When Ca₄PdZn (space group P4/mmm) is calculated with PET-OMat-S (machine-learned potential), the C44 is 15.48 GPa, the isotropic Poisson ratio (VRH) is 0.259, the aggregate compressional wave velocity VP is 3.863 km/s, the transverse elastic wave velocity in the polycrystal is 2.203 km/s and the θD from the mean sound velocity is 235.9 K.
We ran GGA-PBEsol on CsRbS (space group P6₃/mmc) and found that its CBM effective mass is 0.27 m₀.
We ran PET-OMat-S (machine-learned potential) on La2AsSe (space group P4/mmm) and found that its compression modulus is 68 GPa.
When In4N2PAs (space group P3m1) is calculated with GGA-PBEsol, the average volume per atom is 20.6 Å^3/atom.